First-principles data

Ti2PBr [P-6m2] by vdW-DF2 (remark: doubtful: it includes the strain energy of another functional's geometry) -> formation energy -0.8 eV/atom
germanium-III, neutral Cu interstitial (Cuᵢ), supercell of 24 atoms by DFT (PBEsol) -> calculated gap between filled and empty levels 0.000 eV